Within DFT-r2SCAN, Y₃Ni₂B₂N₃ (space group I4/mmm, #139) (remark: metallic, and in good metals electrons carry most of the heat) is found to have a ratio of bulk modulus to shear modulus of 1.61, a longitudinal sound velocity of 7.47 km/s, a transverse speed of sound of 4.35 km/s, a vm of 4.83 km/s, a TD of 628 K and a minimum lattice thermal conductivity of 1.7 W/(m K).